DFT results

| Formula | Symmetry | Case | Theory | Volume per atom [Å^3/atom] |
|---|---|---|---|---|
| ordered LiAlSe0.5S1.5 | Fmm2 | P1 configuration, 67% heteroatomic pairs | PET-OMAD-S (machine-learned potential) | 20.1 |
| Ru2NiCuAl2 | P4mm | P = 10 GPa | PET-OMAD-S (machine-learned potential) | 11.9 |